{"formula": "Cs₂KMoI₆", "sg": "#225", "xc": "DD-r²SCANH", "largest local magnetic moment (spin contribution) [μ_B]": 2.617}